Relaxed structures from a DFT study of the aqueous cleavage of the Si-N bond of SiF3-NH2 (a cluster model of silicon nitride) by H3PO4; 3 further explicit waters

They can include metastable forms and fragments. Learned potentials proposed many of the starting structures.

An intermediate (3 F, 11 H, 1 N, 7 O, 1 P and 1 Si atoms, singlet), relaxed in B3LYP-D4 in a continuum of water:
24
pbc="F F F"
F 2.212 -0.792 0.954
Si 0.711 -1.331 1.308
F 0.169 -2.487 0.277
F 1.336 -2.494 2.341
N -0.227 -0.589 2.54
O -0.798 1.766 -1.35
P 0.419 1.16 -0.622
O 1.504 0.736 -1.687
O 1.005 2.266 0.273
O 0.04 -0.105 0.116
O -0.996 -2.169 -2.318
O -1.968 0.255 -2.958
O 1.035 1.935 2.749
H -1.083 -0.103 2.279
H -0.347 -1.094 3.417
H -1.29 1.144 -2.051
H 1.817 1.443 -2.279
H 1.007 2.161 1.328
H -1.652 -2.884 -2.338
H -0.621 -2.198 -1.419
H -1.633 -0.661 -2.751
H -1.698 0.434 -3.873
H 0.603 1.042 2.853
H 0.456 2.563 3.211
